## Al4P2BiSb (Pmm2)
PBEsol results
minimum optical phonon frequency ω_min at the Γ point (imaginary modes negative): 47.02 1/cm

## RhCu (Cmmm)
MACE-MPA-0 (machine-learned potential) results
minimum optical phonon frequency ω_min at the Γ point (imaginary modes negative): -87.55 1/cm

## ScNbSi2 (Pmn21), -1.2% (010) biaxial strain
PBEsol results
minimum optical phonon frequency ω_min at the Γ point (imaginary modes negative): 158.6 1/cm

## InGaPAs (P3m1), -2.4% (0001) biaxial strain
MACE-MPA-0 (machine-learned potential) results
minimum optical phonon frequency ω_min at the Γ point (imaginary modes negative): 58.17 1/cm

## LaC6 (P63/mmc)
MACE-MPA-0 (machine-learned potential) results
minimum optical phonon frequency ω_min at the Γ point (imaginary modes negative): 45.26 1/cm

## GaAl4As5 (Cm)
GFN1-xTB (tight binding) results
minimum optical phonon frequency ω_min at the Γ point (imaginary modes negative): 55.03 1/cm

## InGa4P2Sb3 (R3m)
PET-OMat-S (machine-learned potential) results
minimum optical phonon frequency ω_min at the Γ point (imaginary modes negative): 32.30 1/cm

## K4PbTe3 (I4/mcm)
PET-OMAD-S (machine-learned potential) results
minimum optical phonon frequency ω_min at the Γ point (imaginary modes negative): -56.17 1/cm